Computed values

[HISS] monoclinic Cd4Hg2S3Te3 [Cm]: volume = 29.7 Å³/atom
[rVV10] cubic CrCu3 [Pm-3m] (remark: not the ground state): bulk modulus = 124 GPa
[DFT (PBEsol)] monoclinic Be2Zn2TeSe3 [Pm], +1% biaxial strain in the (100) plane: energy relative to the unstrained cell = 1.838 meV/atom, mean in-plane stress, positive in tension = 1.396 GPa
[PBEsol+SOC] Co3InN [Pm-3m]: density of states within about 0.4 eV of the Fermi level = 0.823 states/eV per atom, largest spin moment on one atom = 0.887 μB, largest orbital moment on one atom, in size = 0.043 μB
[HSE06 hybrid DFT] hexagonal ScZrCu2Ga2 [P-6m2]: volume = 16.8 Å³/atom
[r2SCAN+SOC] cubic Pt3Al: calculated band gap = 0.00 eV
[MACE-MPA-0 (machine-learned potential)] monoclinic InAl2GaBAs5 [Cm], +2% biaxial strain in the (001) plane: volume = 23.0 Å³/atom
[r2SCAN meta-GGA] Sb2SeSTe [Cc]: lowest optical phonon at the zone centre (negative if imaginary) = 28.81 cm⁻¹
[SG4] rhombohedral MgZnSe2 [R-3m] (remark: without LO-TO splitting): top optical phonon = 272 cm-1
[HSE06 hybrid DFT] triclinic Si2MoWO10 [P-1]: density = 4.606 g/cm³, mean distance to the nearest neighbour = 1.694 Å, lattice constant a = 5.281 Å, lattice constant b = 5.290 Å, lattice constant c = 7.303 Å, mean distance from W to its 6 nearest neighbours = 1.893 Å
[r2SCAN+D3(BJ)] tetragonal Rb2Na2SeTe [P4mm] (remark: doubtful): hole mass (harmonic mean over directions) = 1.136 m_e
[r2SCAN meta-GGA] NiCuAl2 [P-6m2]: calculated band gap = 0.00 eV
[HSE06 hybrid DFT] rhombohedral SrIn2P2 [R-3m] (remark: doubtful: it includes the strain energy of another functional's geometry): energy of formation = -0.70 eV/atom
[HSE06 hybrid DFT] B5P4Sb [Imm2]: calculated band gap = 1.17 eV
[r2SCAN meta-GGA] Co3Cd2B2 [Cmmm]: volume = 11.9 Å³/atom
[optPBE-vdW] β-HgS [F-43m], +3% biaxial strain in the (001) plane, other dimensions held: lowest optical phonon at the zone centre (negative if imaginary) = 122.3 cm⁻¹